Calculated properties

Crystal; Symmetry; System; Functional; Remark; Result
tetragonal Al2ZnSiN4; #121; -; GW (G₀W₀@r2SCAN); -; computed smallest direct gap 5.119 eV
monoclinic Y3LaTe4F4; #10; -; DFT (r2SCAN); -; energy of formation -2.83 eV per atom
tetragonal AuPd2Sc; #123; -; DFT-PBEsol; -; energy of formation -0.87 eV per atom
rhombohedral Zn7Se5Te2; #160; -; PET-OMat-S+D3(BJ) (machine-learned potential); -; "elastic constant C44 21.26 GPa; Poisson's ratio (Hill average) 0.309; longitudinal speed of sound in a polycrystal 4.081 km/s; transverse speed of sound in a polycrystal 2.146 km/s; elastic Debye temperature 246.9 K"
tetragonal AlPO4; #82; -; DFT-PBEsol; -; computed smallest direct gap 5.767 eV
Rb3KH4; Pm-3m; -; DFT (LDA); -; volume 23.4 Å³ per atom
SrPb2SiCl2; Immm; -; hybrid DFT (HSE06); -; computed band gap 0.00 eV
monoclinic FrBrCl; #12; at 1 GPa; DFT (r2SCAN); -; static permittivity 8.3
cubic VCo; #221; -; PET-OMat-S (machine-learned potential); without LO-TO splitting; top optical phonon 220 cm⁻¹
orthorhombic AuRhWV; #47; -; DFT (LDA); without LO-TO splitting; top optical phonon 250 cm⁻¹
rhombohedral Ta2Ba3O8; #166; -; PET-OMAD-S (machine-learned potential); -; volume 17.2 Å³ per atom
TaZrCrRu; P4mm; on the lattice of TaNbCrRu; DFT (r2SCAN); -; lowest optical phonon at the zone centre (negative if imaginary) 123.7 cm⁻¹